DFT results

compound  symmetry  case  functional  remark  conduction band minimum below the vacuum level [eV]
Nb2W2O11  R-3m  sheet, 1 layer  r2SCAN+rVV10  -  6.44
monoclinic Bi₂In₂Sb₂Te₉  Cm, monoclinic  2D form, 2-layer slab  rVV10  doubtful  5.17
tetragonal Ba₂VO₄(001) surface  I4/mmm, tetragonal  6.6 Å thick film  HSE06  doubtful: this k-mesh is coarse for a metal  0.75
trigonal RbTlS(11-20) surface  P3m1, trigonal  8.6 Å thick film  r2SCAN+D3(BJ)-ATM  -  1.57
orthorhombic HfTi₂SiO₈(100) surface  Imm2, orthorhombic  9.6 Å thick film  HSE06  -  5.59
InGeS₃  -  2D form  HISS  -  4.21
tetragonal NaBaAgSnSe₄(100) surface  I-4, tetragonal  11.1 Å thick film  r2SCAN+SOC  -  4.00
monoclinic Hf₂ZrSnS₈  Pm, monoclinic  2D form, 2-layer slab  HSE06+D3(BJ)  -  5.48
tetragonal BeCu₂Br₄(100) surface  I-42m, tetragonal  14.0 Å thick film  sX-LDA  -  3.48
WMo₂S₅Te  -  2D form  HSE06  doubtful  3.49
monoclinic RbAuSeS₂(110) surface  C2/c, monoclinic  10.9 Å thick film  WC  -  3.55
tetragonal CrGeO₄(110) surface  I4₁md, tetragonal  4.4 Å thick film  BEEF-vdW  -  6.74
GaSe  -  As replacing Se in a sheet, on 1 of 18 sublattice sites  PBEsol  -  5.47
orthorhombic Cs₂RbMnO₄(100) surface  Imm2, orthorhombic  6.3 Å thick film  PBEsol  -  1.83
monoclinic Rb₂Li₂PbO₄(010) surface  C2/m, monoclinic  6.9 Å thick film  HISS  -  2.62
orthorhombic YInO₃(100) surface  Pnma, orthorhombic  5.8 Å thick film  r2SCAN+rVV10  -  3.59